rev-vdW-DF2 gives ZrTiSi2 (zirconium titanium silicide) (Pmn21, no. 31) (remark: doubtful: it includes the strain energy of another functional's geometry) a ΔEf of -0.8 eV/atom. DFT (PBE) gives a (0001)-oriented surface of Pt2Si3 (platinum silicide) (P63/mmc, no. 194) (6.0 Å film) an E_vac − EF of 4.2 eV. DFT (LDA) gives O substituting for N (ON) (site 5 of 5) in YSc3InN5 (yttrium scandium indium nitride) (R3m, no. 160) (1 in 20) (remark: doubtful: it includes the strain energy of another functional's geometry) a substitution energy of -2.9 eV. DFT (PBEsol) gives MnFePdNi (P4mm) a density of states N(E) averaged over approximately EF ± 0.2 eV of 0.724 states/eV per atom, a mean carrier speed at the Fermi energy of 3.485 10⁵ m/s, a spin polarisation near the Fermi level of -46.16 % and a largest single-site spin moment (m_max) of 3.345 μ_B. HSE06@PBE predicts that neutral antisite Ga on the Al sublattice (GaAl) (next to 1 As and 3 P) in Al2As2GaP (P3m1, no. 156) (24-atom cell) has a theoretical maximum bandgap in the neighbourhood of the Fermi energy of 1.941 eV and a theoretical energy gap between occupied and unoccupied states of 1.941 eV. DFT (PBE) predicts that a (11-20)-oriented surface of SeTeZn2 (P3m1, no. 156) (10.3 Å film) (remark: doubtful: it includes the strain energy of another functional's geometry) has an E_surf of 0.2 J/m². DFT (PBEsol) gives a (11-20)-oriented surface of TaWN2 (tantalum tungsten nitride) (P-6m2, no. 187) (8.7 Å film) an E_vac − EF of 4.5 eV. DFT (PBE) gives A15 GeNb3 (remark: doubtful: the average over energy may be far from the value at the Fermi level itself, and can even change the other way) a density of states N(E) averaged over approximately EF ± 0.4 eV of 1.045 states/eV per atom. PBEsol0 predicts that the (110) surface of thortveitite (Sc2Si2O7) (C2/m) (15.2 Å film) has a theoretical band gap of 6.9 eV. DFT (PBEsol) predicts that the (10-10) surface of wurtzite AlP (P63mc) (10.0 Å film) has a theoretical band gap of 1.7 eV. Experimentally, bulk AlP (zincblende, F-43m) has a band gap of 2.45 eV (298 K, indirect). DFT (LDA) predicts that Si substituting for P (SiP) in Al3AsNP (P3m1, no. 156) (1 in 4) (remark: doubtful: it includes the strain energy of another functional's geometry) has a substitution energy of 2.4 eV. DFT (r2SCAN) predicts that a (010)-oriented surface of Al2BIn2P5 (Cm, no. 8) (3.8 Å film) has an E_surf of 0.6 J/m². WC gives AlInNSb (P3m1, no. 156) a theoretical band gap of 0.0 eV. DFT (r2SCAN) predicts that Mg2Cd2Se3Te (Pmm2) has a lattice parameter a of 4.365 angstrom, a b of 8.753 angstrom and a unit cell dimension c of 6.103 angstrom. HSE06@PBE gives a (100)-oriented surface of β-Ga2O3 (C2/m, no. 12) (12.1 Å film) an IP of 8.4 eV. HSEsol gives a (110)-oriented surface of chalcopyrite AgInSe2 (4.3 Å film) a theoretical smallest direct gap of 2.859 eV. Measurements on bulk AgInSe2 (chalcopyrite, I-42d) find a band gap of 1.25 eV. r2SCAN+rVV10 gives Bi2GeTe4 (R-3m, no. 166) a conduction-band effective mass of 0.12 m₀. RPBE gives neutral B at an interstitial site (B_i) in MnS (manganese sulfide) (R-3m, no. 166) (28-atom cell) a net spin magnetic moment per cell of 3 μ_B and a largest single-site spin moment (m_max) of 4.235 μ_B. PET-OMat-S (machine-learned potential) predicts that GeN4Si2 (Pm, no. 6) has a ΔEf of -0.8 eV/atom. DFT (PBE) predicts that a slab cut parallel to the (001) plane of Mo (about 8 Å thick, with Ag for the outermost Mo) has a density of states N(E) averaged over approximately EF ± 0.2 eV of 0.893 states/eV per atom. DFT (PBE) predicts that rock-salt ZrN (Fm-3m) has a density of states N(E) averaged over approximately EF ± 0.2 eV of 0.339 states/eV per atom and a mean carrier speed at the Fermi energy of 10.04 10⁵ m/s. PBE+D3(BJ) gives a two-dimensional structure of NbS2 (niobium sulfide) (P63mc, no. 186) (4 layers) an E_vac − EF of 5.4 eV. MACE-MPA-0+D3(BJ) (machine-learned potential) predicts that Ba2TiSnO6 (barium titanium tin oxide) (Fm-3m, no. 225) has a ΔEf of -2.9 eV/atom. mBJ gives CdZn2Te3 (Cm) a theoretical maximum bandgap in the neighbourhood of the Fermi energy of 1.954 eV and a theoretical energy gap between occupied and unoccupied states of 1.954 eV. DFT (PBE) gives a (001)-oriented surface of scheelite GeO4Zr (10.7 Å film) an IP of 7.5 eV. DFT (PBE) predicts that S substituting for P (SP) in MoP (molybdenum phosphide) (P-6m2, no. 187) (5.56% S) has a lattice parameter a of 3.242 angstrom, a unit cell dimension c of 3.189 angstrom, an average distance from the dopant site to its 6 nearest neighbors of 2.456 angstrom and a ΔV_atom/V_atom of 0.016 %. DFT (PBE) predicts that MgCd2ZnTe4 (magnesium cadmium zinc telluride) (I-4, no. 82) has a ΔEf of -0.6 eV/atom. SCAN gives a sheet of PbHgTe2 (R3m) (3 layers) (remark: doubtful: the gap is so narrow that the bands may be inverted) a conduction-band effective mass of 0.04 m₀. DFT (r2SCAN) gives C substituting for N (CN) (next to 2 In and 4 Sc) in Sc3InN4 (scandium indium nitride) (I4/mmm, no. 139) (12.5% C) (remark: doubtful: the moment doesn't fit the electron count, so bands are partly filled on this k-mesh) a net spin magnetic moment per cell of 0.525 μ_B and a largest single-site spin moment (m_max) of 0.143 μ_B. HSE06@PBE gives a two-dimensional structure of Al2SSe (R3m, no. 160) (2 layers) (remark: doubtful) an EA of 3.9 eV. DFT (r2SCAN) predicts that a (010)-oriented surface of HfZrSe4 (hafnium zirconium selenide) (P21/m, no. 11) (4.0 Å film) has an E_surf of 0.3 J/m². DFT (r2SCAN) predicts that neutral H at an interstitial site (H_i) in hcp Ru (P63/mmc, no. 194) (36-atom cell, from the pure elements) has a ΔEf of 0.3 eV.